Computed values

According to B3LYP-D4/C-PCM with no outer waters, the [Ni(C₃H₄N₂)₂(OH)(H₂O)₃]⁺ cation in water (octahedral, triplet, ligand bound by 2 ring N, protonated at ring N ×2; ligand, in any protonation state: pyrazole) has a highest vibrational wavenumber in the harmonic approximation of 3830 cm^-1.
At the r2SCAN level, an unsaturated Si bond (back bonds to two Si and one O) near SiO₂/Si(001), model 3 (0.7 Å into the Si from interface 2, total charge 0, reaction: Si-H + H′2 → Si-H′ + HH′) (remark: one path at one site in one model; the products have a lower arrangement; the same calculation in HSE06 missed its lab check) shows an EFS relative to isolated neutral passivated site + H₂(g) of 0.86 eV.
According to CCSD(T)//ωB97X-D3(BJ), the gas-phase dissociative ionization e⁻ + Te(NMe2)2 → Te(NMe2) + NMe2⁺ (rearranged) + 2 e⁻ (remark: not checked against measurements) has a thermodynamic threshold energy at 0 K of 7.59 eV.
At the PBEsol on HSE06 geometries level, a Cd atom occupying a Ga lattice site next to a Cd atom occupying a Ga lattice site (Cd_Ga–Cd_Ga) in wurtzite GaN (P6₃mc, hexagonal) (charge -1, spin 1/2, about Cs symmetry, nucleus: N with 3 Ga at 1.90 to 1.92 Å and 1 Cd at 2.17 Å, 3.32 Å from the atom with the most spin) shows a ¹⁴N Fermi contact hyperfine constant of 5.93 MHz, a ¹⁴N dipolar HFCC A_dip (A∥ = A_iso + 2A_dip) of 5.71 MHz and a spin-up minus spin-down electron count in the atom's Voronoi cell of 0.115 electrons.
At the rev-vdW-DF2 level, SiI₃* → SiI₂* + I* on the Ni/Si-terminated NiSi(010) surface (lattice parameters b < a < c) (remark: this method missed its lab check; an adsorbate has partly split) shows an Ea from the adsorbed reactant of 0.16 eV.
According to HSE06 on r2SCAN geometries, Se-doped SiGe (F-43m, 7.3×10²⁰ cm⁻³, 3.12% of Si sites substituted) (ordered alloy, periodic array of neutral dopants, at the undoped r2SCAN lattice, site symmetry -43m, no spin-orbit coupling) (remark: not checked against measurements; its carriers are neither clearly free nor bound) has a CB group velocity divided by that of the pristine host, corrected for supercell folding and taken at the level one electron per impurity atom would reach of 0.96, a spectral weight of the unfolded conduction band at the level corresponding to one electron per dopant of 63 %, a Se character of the CB (at EF for 1 e⁻ per dopant) of 4.4 % and a projected weight of the undoped conduction band on the atom to be replaced, at the level one electron per dopant would reach of 1.4 %.
At the r2SCAN with HSE06 band edges level, a Cd atom occupying a Nb lattice site (Cd_Nb) in B-Nb₂O₅ (in the growth that favours it most, with chemical potentials relative to the elements of -2.15 eV for Cd and -7.36 eV for Nb) (remark: not checked against measurements) shows an E_form at the VBM (q = -3) of 9.64 eV and an energy of defect formation with the Fermi level at the gap centre of 3.55 eV.
According to HISS, an O vacancy near the interface of orthorhombic HfO2(100) on amorphous Al2O3 (5.1 Å into the amorphous Al2O3 from interface 2, at a site bonded to 3 Al) (remark: one site in one model; shallow levels aren't counted; a lower structure may be missing) has a lowest-formation-energy charge state at the VBM of orthorhombic HfO₂ of 2 e and a lowest-energy charge state with the Fermi level at the conduction-band minimum of orthorhombic HfO₂ of 0.00 e.
At the r2SCAN on HSE06 geometries level, a Ti atom occupying a Si lattice site next to an interstitial O atom (Ti_Si–Oᵢ) in 4H-SiC (P6₃mc, hexagonal) (4H polytype, charge +1, spin 1/2, on the quasi-cubic site of Si, about Cs symmetry, nucleus: Ti with 1 O at 1.93 Å and 5 C at 1.97 to 2.83 Å, part of the defect, 2.35 Å from the atom with the most spin) (remark: not checked against measurements) shows a nuclear quadrupole coupling constant CQ of ⁴⁷Ti of 62.5 MHz.
At the r2SCAN ΔSCF on r2SCAN+rVV10 geometries level, an N atom (bonded to 2 C and Hf, and to Si of the surface) of intact adsorbed HfCp(NMe2)3 on bare Si0.5Ge0.5(100), with buckled dimers (p(2×2)) (coverage 0.82 per nm²) (remark: not checked against measurements; one random arrangement of the alloy; partly dissociated, with a bond stretched by over 18%; at best metastable, as a reacted form is lower) shows a N 1s core-level shift (CLS) vs. N bonded to 2 C and Hf in gas-phase CpHf(NMe2)3, averaged over 3 such atoms of 1.17 eV, an initial-state part of the N 1s shift relative to N bonded to 2 C and Hf in gaseous HfCp(NMe2)3, a mean over 3 such atoms of 2.86 eV and a final-state effect in the N 1s core-level binding energy shift with respect to N coordinated to 2 C and Hf in gas-phase (C5H5)Hf(NMe2)3, averaged over 3 such atoms of -1.69 eV.
According to transition-state theory on r2SCAN+rVV10 with PBEsol's prefactor, a silicon adatom on hafnium (0001) (remark: this method missed its lab check on barriers; the slab's magnetism may be an artefact) has a hop frequency per pathway in the easiest direction at 25 °C of 8.4e+07 s⁻¹, a hop frequency per pathway in the easiest direction at 100 °C of 7.5e+08 s⁻¹, a hop frequency per pathway in the easiest direction at 250 °C of 9.3e+09 s⁻¹ and a hop frequency per pathway in the easiest direction at 400 °C of 3.7e+10 s⁻¹.
At the r2SCAN level, interstitial O near the interface of amorphous HfO2 on amorphous InGaZnO4 (0.8 Å into the amorphous HfO2 from interface 2, bonded to 1 Hf + 1 In + 1 O at charge 0, bonded to 3 Hf + 1 In at charge -2) (remark: one site in one model; a metastable level in HSE06; the same calculation in HSE06 missed its lab check) shows an ε(0/-1) − E_VBM, a-InGaZnO₄ of 1.30 eV.